First-principles data

Cu7Sb in Fm-3m was studied in GFN1-xTB (tight binding), where its B0 equals 98 GPa.

Y2HgAl in P4/mmm was studied in PBEsol, where its B0 equals 71 GPa.

CoCa2O3Br in No. 129 was studied in rVV10, where its B0 equals 59 GPa.

C2N2S3 in Pnma was studied in r2SCAN+D3(BJ), where its B0 equals 12 GPa.

Zr3HfS3Se5 in No. 8 was studied in PET-OMat-S+D3(BJ) (machine-learned potential), where its B0 equals 40 GPa.

HfNbRuNi in P4mm was studied in SevenNet-l3i5 (machine-learned potential), where its B0 equals 191 GPa.

Within PBEsol, Bi2Sb4O8BrCl in I4/mmm is found to have a B0 of 77 GPa.

Within r²SCAN, RbYbBr3 in Pm-3m is found to have a B0 of 26 GPa.

Within PET-OMat-S (machine-learned potential), Ni2Mn3RuFe2 in No. 160 is found to have a B0 of 135 GPa.

Ga3B3P2Sb4 in No. 8 was studied in PET-OMAD-S (machine-learned potential), where its B0 equals 81 GPa.

AgCo2Nb in No. 225 was studied in PET-OMat-S (machine-learned potential), where its B0 equals 184 GPa.

AlRh7 in No. 225 was studied in PET-MAD-S 1.6 (machine-learned potential), where its B0 equals 237 GPa.